Computed values

chalcopyrite ZnSiAs2 (I-42d), -2% biaxial strain in the (100) plane
functional: DFT-PBE
hole mass (harmonic mean over directions): 0.158 m_e